* Mg6Ga3Si2Ge (space group C2): r2SCAN+SOC volume per atom 19.3 Å³ per atom
* ZnCd5Se2Te4 (space group P3m1): DFT-PBEsol (remark: doubtful: the gap is so narrow that the bands may be inverted) harmonic average of the effective mass of holes over crystal directions 0.141 m_0